Calculated properties

Ir deposition on an Ir(111) substrate by thermal ALD with sequential exposures to IrCl(CO)3 and then (CH3)2NNH2, doses: 10 Pa for 2 s then 100 Pa for 10 s, with 5 s purges
functional: a mean-field microkinetic model on rev-vdW-DF2 (worse than guessing on published processes)
remark: this model missed its lab check; the model has no sink for the precursor's carbon, so any that stays limits growth; unlimited, CVD-like growth from an endless supply of gas, with solid C favoured
net growth per cycle (GPC) of Ir at 300 °C: 41 atoms/nm²
net growth per cycle (GPC) of Ir at 400 °C: 1900 atoms/nm²